## alunite (KAl3(SO4)2(OH)6)
RPBE results
C33: 30.2 GPa
C44: 20.9 GPa
C66: 52.3 GPa

## MnP-type nickel monosilicide
GGA-PBE results
C33: 230 GPa
C44: 106 GPa
C66: 126 GPa

## NaCl-type terbium(III) nitride
GGA-PBE results
C33: 326 GPa
C44: 118 GPa
C66: 118 GPa

## tetragonal BaFeSi4O10 [P4/ncc]
LAK results
C33: 93.4 GPa
C44: 20.1 GPa
C66: 46.9 GPa

## pyrite-type nickel disulphide [Pa-3]
r²SCAN+D3 results
C33: 202 GPa
C44: 70.9 GPa
C66: 70.9 GPa

## rock-salt ytterbium(II) sulfide [Fm-3m]
vdW-DF3-opt2 results
C33: 189 GPa
C44: 39.3 GPa
C66: 39.3 GPa

## rhombohedral dipotassium magnesium dicarbonate [R-3m]
revPBE results
C33: 31.5 GPa
C44: 12.0 GPa
C66: 39.5 GPa

## orthorhombic dipotassium sulfate [Pnma]
r²SCAN+D3 results
C33: 67.0 GPa
C44: 16.4 GPa
C66: 22.5 GPa